Ge1 S1 Y1 (P4/nmm) by PET-OMat-S (machine-learned potential) → formation energy -1.36 eV/atom
Ge3 Se2 Sn2 Te3 (R3m), (11-20)-oriented surface, 4.2 Å thick by MACE-MPA-0 (machine-learned potential) → surface energy 0.15 J/m2
Br3 Cs1 In1 (P-1), (0 1 0)-oriented surface, 22.5 Å thick by GGA-PBEsol → ionization energy 5.79 eV
Ag2 Cd6 Sr1 Zn2 (Amm2) by HSE → volume 22.4 Å³/atom
In1 P1 Rb1 (C2/m), (0 1 0)-oriented surface, 10.4 Å thick by HSE → computed band gap 0.85 eV
F8 Mg1 O2 V2 (C2/m), ultrathin sheet, number of layers: 2 by HISS → computed band gap 6.43 eV
Br4 Fe1 Mn1 (R-3m), Cl dopant on a Br site (Cl_Br) (next to 3 Mn), 1/16 substitution by rVV10 → spin polarisation near the Fermi level -92.88 %, net spin moment of the cell 36 μB, largest spin moment on one atom 4.507 μB
HfZrTiPd4As4 (P1), neutral Pd vacancy (site 4 of 4), 33-atom cell, from the pure elements by WC (remark: doubtful: it includes the strain energy of another functional's geometry) → formation energy 1.11 eV
KNa2NiO2 (I4/mmm) by r²SCAN (remark: doubtful: the run may have ended in a false, metastable or unconverged electronic or spin state) → lattice constant a 4.614 Å, lattice constant c 9.079 Å
Ni2 Sc1 Zr1 (Fm-3m), neutral Sc-site vacancy (V_Sc), supercell size: 32 atoms by GGA-PBEsol → density of states within about 0.4 eV of the Fermi level 0.827 states/eV per atom
Ag1 Cu1 Sn8 (C222) by MACE-MPA-0 (machine-learned potential) → highest zone-centre vibration of the computed cell 132.2 cm⁻¹, energy of mixing from AgSn4 and CuSn4 in the Ccce structure 1.148 meV/atom
As2 Ga4 In1 Sb3 (I-4m2), (1 0 0)-oriented surface, 6.4 Å thick by MACE-MPA-0 (machine-learned potential) → surface energy 0.44 J/m2
Au4 Lu1 (I4/m), (1 0 0)-oriented surface, 9.9 Å thick by DFT-LDA → work function 5.02 eV
GaAlNAs (Pmn21) by WC → density of states within about 0.4 eV of the Fermi level 0.053 states/eV per atom
Ba2 O6 Sr1 W1 (C2/m), (0 1 0)-oriented surface, 9.0 Å thick by r²SCAN → computed smallest direct gap 2.788 eV
Ba1 Pt1 Ti1 (P4/nmm) by PET-MAD-S 1.6 (machine-learned potential) → shear modulus (Hill average) 19.25 GPa, Young's modulus (Hill average) 49.75 GPa, elastic constant C11 94.77 GPa, elastic constant C12 36.71 GPa, elastic constant C13 30.37 GPa, elastic constant C33 33.54 GPa
2H-YCuO2 by AM05 → computed widest gap near the Fermi level 2.717 eV, computed gap between filled and empty levels 2.717 eV; vs experiment: YCuO2 (phase not stated): optical gap = 3.5 eV
Rh3Zn2Al (Cmmm), (010) surface, 12.6 Å film by EV93 → work function 4.26 eV
Au4Ag5 (I4/mmm), (110) surface, 18.3 Å film by r²SCAN → density of states within about 0.2 eV of the Fermi level 0.245 states/eV per atom
In1 Te1 (R-3m), ultrathin sheet, number of layers: 2 by rVV10 → mean electron effective mass 0.11 m_e
SrAuAs (P63/mmc), S substituting for As, 1 in 8 by HSE (remark: doubtful: it includes the strain energy of another functional's geometry) → substitution energy 0.15 eV
Co5 Fe2 Ge1 (Pbam), (1 0 0)-oriented surface, 9.7 Å thick by r²SCAN → density of states within about 0.2 eV of the Fermi level 0.471 states/eV per atom, spin polarisation near the Fermi level -21.02 %, largest spin moment on one atom 3.230 μB
O8 Pd3 Zn2 (C2/m) by r²SCAN → mean distance from Pd to its 6 nearest neighbours 2.005 Å
Ni1 Rb2 S2, slab model of the (010) surface, film thickness ~11 Å, plane indexed on the ordered lattice, O replacing the outermost S atoms by r²SCAN → ionization energy 2.41 eV